Crystal, Space group, Case, Functional, Ionization potential [eV]
Na2ThAs2, P-3m1, "(10-11) surface, 10.3 Å film", r2SCAN+SOC, 4.57